bare NiSi(010), in the setting Pnma, whose b is the shortest axis, surface Ni atom (bonded to 6 Si, and to Ti of the adsorbate; 1.4 Å below the adsorbate-free surface's top heavy atom) beside intact adsorbed Ti(OMe)4, coverage 0.89 per nm² / RPBE ΔSCF on r²SCAN+rVV10 geometries (remark: its lab check passed, but had no case like this; the thin slab distorts; the surface is metastable, as it has a lower form; partly dissociated, with a bond stretched by over 18%; its calibration, in a metal, may not carry over) / core-level Ni 2p3/2 binding energy (from the Fermi level, calibrated to one measured line) 853.44 eV